Simulation summary

Crystal	Symmetry	measured	Functional	DMFT gap in the paramagnetic phase [eV]	Highest DMFT-calculated instantaneous local moment along the quantization axis [μB]	Largest screened local moment along one axis from paramagnetic DMFT [μB]
Mn3Si	Fm-3m	band gap 0 eV (metallic, no gap)	PBEsol+DMFT at 600 K with a fixed double counting, paramagnetic	0.0	2.83	2.41